Crystal	Space group	Case	Method	Remark	Result
TiSi2(001) (Strukturbericht C54, clean surface)	-	C atom (bonded to 2 F and 2 C; one of 4 alike) of intact adsorbed octafluorocyclobutane, areal coverage of 0.64 per square nanometer	PBEsol ΔSCF on r2SCAN+rVV10 geometries	not checked against measurements; the thin slab distorts; the surface is metastable, as it has a lower form; at best metastable, as a reacted form is lower	core-level C 1s binding-energy shift (relative to C bonded to 2 F and 2 C in gaseous C4F8, after adding the adsorbate-free surface's work function) -2.58 eV
4H-SiC	P63mc	Be on Si's site next to interstitial H, 4H polytype, charge -1, on the Si site with 4 C at 1.89 to 1.90 Å, atom: C with 1 Be at 1.79 Å and 3 Si at 1.85 Å, 1.8 Å from the defect	r2SCAN ΔSCF	such values missed their lab check	C 1s binding energy shift with respect to the corresponding site in the pristine bulk -1.15 eV; C 1s core-level shift with respect to the site-averaged pristine bulk value -1.13 eV; initial-state C 1s binding-energy shift with respect to the corresponding site in the pristine crystal -1.18 eV; ΔEB(C 1s) due to final-state effects (vs. the same site in the pristine host) 0.03 eV
atomistic model 4 of SiO2 on the basal planes of 4H-SiC	-	C atom (bonded to 3 Si at 1.88 to 1.90 Å and 1 P at 1.89 Å; bonded to the added P; 1.3 Å into the 4H-SiC from the interface at the Si face (0001) of 4H-SiC) at a C dangling bond (backed by three C, a C on a Si site of the top layer) with P in place of the C (charge 0; 0.6 Å into the 4H-SiC from the interface at the Si face (0001) of 4H-SiC) in a stack	r2SCAN ΔSCF on HSE06 geometries	atoms' shifts narrowly missed their lab check; one small model of the interface	ΔEB(C 1s) relative to the same atom in the defect-free system -0.27 eV
clean amorphous HfO2 surface	-	C atom (in C2H5S; bonded to 2 H, C and S) of reacted EtSH (split into C2H5S (on Hf) and H (on O)), areal coverage of 0.84 per square nanometer	r2SCAN ΔSCF on r2SCAN+rVV10 geometries	not checked against measurements; one small patch, and a learned potential made the glass; other products may be lower	core-level C 1s binding-energy shift relative to C bonded to 2 H, C and S in gaseous EtSH -1.70 eV; initial-state part of the C 1s shift (relative to C bonded to 2 H, C and S in gaseous EtSH) -0.21 eV; final-state (screening) part of the C 1s shift (relative to C bonded to 2 H, C and S in gaseous EtSH) -1.49 eV